AuCoPd2Sn2 (space group P3m1, No. 156)
functional: DFT (LDA)
density of states N(E) averaged over approximately EF ± 0.2 eV: 0.617 states/eV per atom

Mn2Ga3 (space group P4/m), no spin
functional: MGGAC
density of states N(E) averaged over approximately EF ± 0.4 eV: 1.011 states/eV per atom

AgCuLi5 (space group Imm2, No. 44)
functional: hybrid DFT (HSE06)
remark: doubtful: it relaxed to a cell whose proportions differ from the given one's by over 8%
mean atomic volume: 16.3 Å³ per atom

Fe2Se3 (space group R-3, No. 148)
functional: MACE-MPA-0 (machine-learned potential)
remark: without LO-TO splitting
highest optical phonon frequency at Γ: 187 cm-1

Ag2Ba2O2Se (space group Immm, No. 71)
functional: DFT (PBEsol)
E_form: -1.40 eV per atom

WPd3Cu2 (space group P4/mmm), -1% biaxial strain in the (001) plane
functional: HSE03
calculated bandgap energy: 0.00 eV

Sb2Se2Te (space group R-3m, No. 166), +2% uniaxial strain along [0001]
functional: HSE06+D3
calculated minimum direct band gap: 0.972 eV
strain-induced change in total energy: 0.665 meV per atom
stress along the uniaxial loading direction (positive for tension): 0.409 GPa

Ge3HfLa2Rh4 (space group P-4m2, No. 115)
functional: BEEF-vdW
mean atomic volume: 19.7 Å³ per atom

Na4O5Te (space group I4, No. 79), +1% biaxial strain in the (110) plane, other dimensions held
functional: DFT (r2SCAN)
strain-induced change in total energy: 0.939 meV per atom
average in-plane stress (σxx + σyy)/2 (tensile > 0): 1.154 GPa

In3S4SbTe2 (space group Cm, No. 8)
functional: hybrid DFT (HSE06)
calculated bandgap energy: 2.29 eV

Br3FeH4N (space group P63, No. 173)
functional: DFT (r2SCAN)
maximum spin magnetic moment on a single atom: 3.567 Bohr magnetons

Co2NiPt (space group Pmma, No. 51)
functional: DFT (PBEsol)
net magnetization: 1.07 Bohr magnetons per atom

Br3ClCuGa (space group P1, No. 1)
functional: DFT (PBEsol)
GH: 6.42 GPa
E_Hill: 15.37 GPa
νH: 0.197
polycrystalline longitudinal elastic wave velocity vl: 2.054 km s⁻¹
transverse wave speed cT in a polycrystalline solid: 1.262 km s⁻¹

Cu2HgSiS2Te2 (space group Fmm2)
functional: hybrid DFT (HSE06)
calculated minimum direct band gap: 0.806 eV

Pt4RuTa (space group F-43m, No. 216)
functional: SevenNet-0 (machine-learned potential)
E_form: -0.02 eV per atom

BaZnPbGa2 (space group Imm2)
functional: PET-OMAD-S (machine-learned potential)
GH: 19.46 GPa
E_Hill: 51.03 GPa
νH: 0.311
polycrystalline longitudinal elastic wave velocity vl: 3.077 km s⁻¹
transverse wave speed cT in a polycrystalline solid: 1.612 km s⁻¹
elastic Debye temperature θD: 185.2 K

SbSi (space group R3m, No. 160)
functional: DFT (LDA)
bulk modulus B: 38 GPa

GaMnNi2 (space group I4/mmm, No. 139)
functional: DFT (PBEsol)
remark: doubtful: the average over energy may be far from the value at the Fermi level itself, and can even change the other way
density of states N(E) averaged over approximately EF ± 0.2 eV: 0.457 states/eV per atom
spin polarization P close to the Fermi level: 5.08 %

AsAu2Cs4P (space group Amm2, No. 38), -2.4% uniaxial strain along [100], other dimensions held
functional: DFT (r2SCAN)
directionally averaged hole effective mass (harmonic mean): 0.913 m_e
strain-induced change in total energy: 1.787 meV per atom
stress along the uniaxial loading direction (positive for tension): -0.612 GPa

Ag3Cd (space group Pm-3m, No. 221)
functional: DFT (PBEsol)
mean atomic volume: 17.4 Å³ per atom

La3Pd8Zr3 (space group R3, No. 146)
functional: PET-OMAD-S (machine-learned potential)
remark: without LO-TO splitting
highest optical phonon frequency at Γ: 178 cm-1

BaMgCu (space group P4/nmm)
functional: r²SCAN+rVV10
remark: doubtful: it includes the strain energy of another functional's geometry
E_form: 0.00 eV per atom

Hg4Se2STe (space group I-42m)
functional: DFT (r2SCAN)
mean atomic volume: 30.1 Å³ per atom

La4O10PbSn (space group P2/m, No. 10), +1.5% uniaxial strain along [010]
functional: r²SCAN+rVV10
mean atomic volume: 13.8 Å³ per atom

ZnO (space group F-43m), +3.38% shear strain between [110] and [001]
functional: LMBJ
calculated minimum direct band gap: 2.658 eV
experiment: unstrained ZnO (zinc blende, F-43m): band gap 3.27 eV

LiNaRu2S6 (space group C2, No. 5)
functional: MACE-MPA-0 (machine-learned potential)
remark: without LO-TO splitting
highest optical phonon frequency at Γ: 428 cm-1

TiWCo5IrAl4 (space group Pmmm)
functional: MACE-MPA-0 (machine-learned potential)
remark: without LO-TO splitting
highest optical phonon frequency at Γ: 341 cm-1

CdHfMg2 (space group P4/mmm, No. 123)
functional: DFT (PBEsol)
remark: without LO-TO splitting
highest optical phonon frequency at Γ: 280 cm-1

Cd4Sn4S2Te5Se (space group P2/m), on the lattice of Pb4Sn4S2Te5Se
functional: DFT (PBEsol)
calculated bandgap energy: 0.00 eV

InAlBAs3 (space group Pm), Pm order with 67% unlike pairs
functional: PET-MAD-S 1.6 (machine-learned potential)
total energy minus that of the P3m1 configuration in which 33% of pairs are unlike: -21.27 meV per atom

Cu2Ti (space group Cmcm, No. 63), +0.75% uniaxial strain along [001]
functional: hybrid DFT (HSE06)
density of states N(E) averaged over approximately EF ± 0.2 eV: 0.185 states/eV per atom
strain-induced change in total energy: 0.468 meV per atom
stress along the uniaxial loading direction (positive for tension): 1.556 GPa

NOScV (space group P4/mmm, No. 123), on the lattice of LuVNO
functional: hybrid DFT (HSE06)
calculated bandgap energy: 1.66 eV